## selenium-doped P6₃mc AlN with 1.39% substitution on the nitrogen sublattice (6.7×10²⁰ dopant atoms/cm³), periodic array of neutral dopants, at the undoped r2SCAN lattice, site symmetry m, no spin-orbit coupling
LAK on r2SCAN geometries results
remark: not checked against measurements
computed mean height above the valence band edge of the majority-spin impurity band in the forbidden gap: 3.99 eV
computed bottom of the majority-spin impurity band in the band gap, measured from the valence band maximum: 3.90 eV
computed in-gap impurity band (IB) upper edge for majority spin (VBM = 0): 4.02 eV
electron occupancy of the in-gap impurity band in the majority-spin channel: 100 %
projection of the spin-up (majority) in-gap impurity band onto the Se atom: 0.0 %
contribution of the atoms neighboring Se to the majority-spin in-gap impurity band: 23 %